Task: estimate the r2SCAN+U result for monoclinic YCo(BO3)2 (C2).
Answer: max. atomic moment 3.07 μ_B, μ_0M_s 0.00 T and FM stabilisation energy against the most favourable competing order -30 meV per magnetic atom